Simulation summary

Q: What does LAK give for Ni2TiIn (Fm-3m) (r2SCAN structure) (remark: the lattice has imaginary phonons at 295 K in one or more functionals)?
A: The G/A (ballistic) across (001) is 0.641 ×10¹⁵ S/m², the G/A (ballistic) across (110) is 0.716 ×10¹⁵ S/m² and the G/A (ballistic) across (111) is 0.764 ×10¹⁵ S/m².

Q: What does HSE give for La2MgNi2 (P4/mbm) (r2SCAN structure)?
A: The G/A (ballistic) across (001) is 0.446 ×10¹⁵ S/m², the G/A (ballistic) across (100) is 0.369 ×10¹⁵ S/m², the G/A (ballistic) across (110) is 0.365 ×10¹⁵ S/m², the G/A (ballistic) across (101) is 0.449 ×10¹⁵ S/m² and the G/A (ballistic) across (111) is 0.439 ×10¹⁵ S/m².

Q: What does HSE give for hexagonal YPt2B (#180) (structure optimized with r2SCAN)?
A: The G/A (ballistic) across (0001) is 0.128 ×10¹⁵ S/m², the G/A (ballistic) across (10-10) is 0.0945 ×10¹⁵ S/m², the G/A (ballistic) across (11-20) is 0.0935 ×10¹⁵ S/m² and the G/A (ballistic) across (10-11) is 0.108 ×10¹⁵ S/m².

Task: estimate the GGA-PBEsol result for ScPtP (Pnma) (r2SCAN structure, axes b < a < c).
Answer: G/A (ballistic) across (001) 0.0496 ×10¹⁵ S/m², G/A (ballistic) across (100) 0.0457 ×10¹⁵ S/m², G/A (ballistic) across (010) 0.0565 ×10¹⁵ S/m², G/A (ballistic) across (110) 0.0544 ×10¹⁵ S/m², G/A (ballistic) across (101) 0.0464 ×10¹⁵ S/m² and G/A (ballistic) across (011) 0.0554 ×10¹⁵ S/m²

Task: estimate the GGA-PBEsol result for orthorhombic Y3Os8B6 (#69) (r2SCAN-relaxed structure, a < b < c).
Answer: G/A (ballistic) across (001) 0.477 ×10¹⁵ S/m², G/A (ballistic) across (100) 0.492 ×10¹⁵ S/m², G/A (ballistic) across (010) 0.442 ×10¹⁵ S/m², G/A (ballistic) across (110) 0.484 ×10¹⁵ S/m², G/A (ballistic) across (101) 0.493 ×10¹⁵ S/m² and G/A (ballistic) across (011) 0.469 ×10¹⁵ S/m²

Q: What does r²SCAN give for hexagonal hafnium lead carbide (#194) (remark: not checked against measurements)?
A: The G/A (ballistic) across (0001) is 0.266 ×10¹⁵ S/m², the G/A (ballistic) across (10-10) is 0.665 ×10¹⁵ S/m², the G/A (ballistic) across (11-20) is 0.669 ×10¹⁵ S/m², the G/A (ballistic) across (10-11) is 0.659 ×10¹⁵ S/m² and the mean ballistic G/A, averaged over all planes is 0.567 ×10¹⁵ S/m².

Task: estimate the HSE result for tetragonal pentaniobium trisilicide (#140) (structure optimized with r2SCAN).
Answer: G/A (ballistic) across (001) 0.434 ×10¹⁵ S/m², G/A (ballistic) across (100) 0.415 ×10¹⁵ S/m², G/A (ballistic) across (110) 0.422 ×10¹⁵ S/m², G/A (ballistic) across (101) 0.423 ×10¹⁵ S/m² and G/A (ballistic) across (111) 0.423 ×10¹⁵ S/m²

Q: What does LAK give for cubic MgCu2 (#227) (structure optimized with r2SCAN)?
A: The G/A (ballistic) across (001) is 0.940 ×10¹⁵ S/m², the G/A (ballistic) across (110) is 0.984 ×10¹⁵ S/m² and the G/A (ballistic) across (111) is 0.925 ×10¹⁵ S/m².

Q: What does HSE give for tetragonal BaNi2As2 (I4/mmm) (r2SCAN structure)?
A: The G/A (ballistic) across (001) is 0.289 ×10¹⁵ S/m², the G/A (ballistic) across (100) is 0.719 ×10¹⁵ S/m², the G/A (ballistic) across (110) is 0.705 ×10¹⁵ S/m², the G/A (ballistic) across (101) is 0.697 ×10¹⁵ S/m² and the G/A (ballistic) across (111) is 0.692 ×10¹⁵ S/m².

Q: What does GGA-PBEsol give for tetragonal Y2CoGa8 (#123) (structure optimized with r2SCAN)?
A: The G/A (ballistic) across (001) is 0.322 ×10¹⁵ S/m², the G/A (ballistic) across (100) is 0.589 ×10¹⁵ S/m², the G/A (ballistic) across (110) is 0.622 ×10¹⁵ S/m², the G/A (ballistic) across (101) is 0.570 ×10¹⁵ S/m² and the G/A (ballistic) across (111) is 0.605 ×10¹⁵ S/m².

Q: What does LAK give for tetragonal BaNi2P4 (structure optimized with r2SCAN)?
A: The G/A (ballistic) across (001) is 0.353 ×10¹⁵ S/m², the G/A (ballistic) across (100) is 0.361 ×10¹⁵ S/m², the G/A (ballistic) across (110) is 0.398 ×10¹⁵ S/m², the G/A (ballistic) across (101) is 0.382 ×10¹⁵ S/m² and the G/A (ballistic) across (111) is 0.398 ×10¹⁵ S/m².

Q: What does HSE give for orthorhombic La3Sn7 (#65) (structure optimized with r2SCAN, axes chosen so that b > c > a)?
A: The G/A (ballistic) across (001) is 0.310 ×10¹⁵ S/m², the G/A (ballistic) across (100) is 0.351 ×10¹⁵ S/m², the G/A (ballistic) across (010) is 0.251 ×10¹⁵ S/m², the G/A (ballistic) across (110) is 0.350 ×10¹⁵ S/m², the G/A (ballistic) across (101) is 0.321 ×10¹⁵ S/m² and the G/A (ballistic) across (011) is 0.311 ×10¹⁵ S/m².